First-principles data

1. rhombohedral Cu2Ni2Co (R-3m, rhombohedral): r2SCAN meta-GGA mass density 9.25 g cm⁻³, E_compound − E_competing phases 33 meV per atom, cohesive energy (E_coh) 4.34 eV/atom, electronic DOS g(EF) 0.76 per eV per atom
2. Fe6C (P-3m1): r2SCAN meta-GGA mass density 7.45 g cm⁻³, E_compound − E_competing phases 164 meV per atom, cohesive energy (E_coh) 4.92 eV/atom, electronic DOS g(EF) 0.71 per eV per atom
3. BePtSe3 (Cmcm): r²SCAN+rVV10 mass density 6.80 g cm⁻³, E_compound − E_competing phases 242 meV per atom, cohesive energy (E_coh) 4.02 eV/atom, electronic DOS g(EF) 0.14 per eV per atom
4. Ba2TiF6 (P21): r²SCAN+U mass density 4.62 g cm⁻³
5. orthorhombic NiBa3Te4 (Cmcm, orthorhombic): r2SCAN meta-GGA mass density 5.26 g cm⁻³, E_compound − E_competing phases 26 meV per atom, cohesive energy (E_coh) 4.09 eV/atom, electronic DOS g(EF) 0.23 per eV per atom
6. monoclinic CoI4O12 (P2_1, monoclinic): r²SCAN+U mass density 5.09 g cm⁻³, E_compound − E_competing phases 102 meV per atom
7. monoclinic MgCu2SiTe4 (Pc, monoclinic): r²SCAN+rVV10 mass density 5.22 g cm⁻³, E_compound − E_competing phases 37 meV per atom, cohesive energy (E_coh) 3.42 eV/atom
8. monoclinic InMgSiN3 (P2_1, monoclinic): r2SCAN meta-GGA mass density 4.77 g cm⁻³, E_compound − E_competing phases 74 meV per atom, cohesive energy (E_coh) 4.73 eV/atom
9. orthorhombic Bi2SnPd2 (Pnma, orthorhombic): r²SCAN+rVV10 mass density 10.69 g cm⁻³, E_compound − E_competing phases 45 meV per atom, cohesive energy (E_coh) 3.79 eV/atom, electronic DOS g(EF) 0.41 per eV per atom
10. rhombohedral AlIn2AsP2 (R-3m, rhombohedral): r²SCAN+rVV10 mass density 4.42 g cm⁻³, E_compound − E_competing phases 116 meV per atom, cohesive energy (E_coh) 3.56 eV/atom, electronic DOS g(EF) 0.10 per eV per atom
11. hexagonal ordered W0.5Mo1.5N3 (P6_3/mcm, hexagonal): r2SCAN meta-GGA mass density 8.62 g cm⁻³, E_compound − E_competing phases -38 meV per atom, cohesive energy (E_coh) 5.93 eV/atom, electronic DOS g(EF) 0.02 per eV per atom
12. triclinic CrSi4O11 (P1, triclinic): r²SCAN+U+rVV10 mass density 2.45 g cm⁻³, E_compound − E_competing phases 69 meV per atom
13. cubic Co4MnY (F-43m, cubic): r2SCAN meta-GGA mass density 7.53 g cm⁻³, E_compound − E_competing phases 32 meV per atom, cohesive energy (E_coh) 4.50 eV/atom, electronic DOS g(EF) 1.11 per eV per atom
14. Hf3Si5 (P-6m2): r2SCAN meta-GGA mass density 7.76 g cm⁻³, E_compound − E_competing phases 298 meV per atom, cohesive energy (E_coh) 5.65 eV/atom, electronic DOS g(EF) 0.60 per eV per atom
15. cubic OsTcCr6 (Pm-3, cubic): r2SCAN meta-GGA mass density 9.92 g cm⁻³, E_compound − E_competing phases 257 meV per atom, cohesive energy (E_coh) 4.18 eV/atom, electronic DOS g(EF) 1.20 per eV per atom
16. SrCoN (I4/mmm): r2SCAN meta-GGA mass density 4.92 g cm⁻³, E_compound − E_competing phases 62 meV per atom, cohesive energy (E_coh) 4.30 eV/atom
17. tetragonal Be2Rh3Li14H11 (I4mm, tetragonal): r2SCAN meta-GGA mass density 2.57 g cm⁻³, E_compound − E_competing phases 33 meV per atom, cohesive energy (E_coh) 2.80 eV/atom, electronic DOS g(EF) 0.18 per eV per atom
18. orthorhombic Hf2PtS5 (Cmcm, orthorhombic): r²SCAN+rVV10 mass density 6.80 g cm⁻³, E_compound − E_competing phases 229 meV per atom, cohesive energy (E_coh) 5.61 eV/atom, electronic DOS g(EF) 0.35 per eV per atom
19. tetragonal VZr2Si (P-42_1m, tetragonal): r2SCAN meta-GGA mass density 5.98 g cm⁻³, E_compound − E_competing phases 53 meV per atom, cohesive energy (E_coh) 5.75 eV/atom, electronic DOS g(EF) 0.64 per eV per atom
20. monoclinic VSnO2 (P2_1/c, monoclinic): r²SCAN+U+rVV10 mass density 5.56 g cm⁻³, E_compound − E_competing phases 69 meV per atom, electronic DOS g(EF) 0.18 per eV per atom
21. triclinic ScAuO (P-1, triclinic): r2SCAN meta-GGA mass density 9.68 g cm⁻³, E_compound − E_competing phases 99 meV per atom, cohesive energy (E_coh) 5.78 eV/atom, electronic DOS g(EF) 0.19 per eV per atom
22. rhombohedral Al3Ni9Mn4B2 (R-3m, rhombohedral): r2SCAN meta-GGA mass density 6.91 g cm⁻³, E_compound − E_competing phases 137 meV per atom, cohesive energy (E_coh) 4.65 eV/atom, electronic DOS g(EF) 0.38 per eV per atom
23. LiAlHO (P-3m1): r²SCAN+rVV10 mass density 2.42 g cm⁻³, E_compound − E_competing phases 46 meV per atom, cohesive energy (E_coh) 4.25 eV/atom, electronic DOS g(EF) 0.00 per eV per atom
24. orthorhombic SnPtIr5ScB (Imm2, orthorhombic): r2SCAN meta-GGA mass density 16.84 g cm⁻³, cohesive energy (E_coh) 6.58 eV/atom, electronic DOS g(EF) 0.422 per eV per atom
25. monoclinic V9Co3Ni4B18N18Cl32 (Cm, monoclinic): r²SCAN+rVV10 mass density 2.96 g cm⁻³, E_compound − E_competing phases 23 meV per atom, cohesive energy (E_coh) 5.24 eV/atom
26. trigonal IrCo2Fe3 (P-3m1, trigonal): r²SCAN+rVV10 mass density 10.86 g cm⁻³, cohesive energy (E_coh) 5.58 eV/atom, electronic DOS g(EF) 0.554 per eV per atom
27. LaSmSiO5 (C2/c): r2SCAN meta-GGA mass density 5.90 g cm⁻³, E_compound − E_competing phases 16 meV per atom [experiment: LaSmSiO5 (P21/c): density = 6.1 g/cm³ (solid solution)]
28. trigonal Bi2SbTe5 (P-3m1, trigonal): r²SCAN+rVV10 mass density 7.15 g cm⁻³, E_compound − E_competing phases 5 meV per atom, cohesive energy (E_coh) 2.76 eV/atom
29. orthorhombic aluminum arsenate (Cmmm, orthorhombic): r²SCAN+rVV10 mass density 5.16 g cm⁻³, E_compound − E_competing phases -100 meV per atom, cohesive energy (E_coh) 5.27 eV/atom [experiment: AlAsO4 (trigonal, P3121): density = 3.25 g/cm³ (298 K)]
30. trigonal Hf2PNSe (P-3m1, trigonal): r²SCAN+rVV10 mass density 8.71 g cm⁻³, E_compound − E_competing phases 49 meV per atom, cohesive energy (E_coh) 6.49 eV/atom, electronic DOS g(EF) 0.09 per eV per atom
31. hexagonal PdMnGe (P-62m, hexagonal): r2SCAN meta-GGA mass density 8.41 g cm⁻³, E_compound − E_competing phases -23 meV per atom, cohesive energy (E_coh) 4.14 eV/atom, electronic DOS g(EF) 0.41 per eV per atom
32. tetragonal SnZnRu3FeMoNb (P4/nmm, tetragonal): DFT (PBEsol) mass density 10.59 g cm⁻³, E_compound − E_competing phases 54 meV per atom, electronic DOS g(EF) 0.36 per eV per atom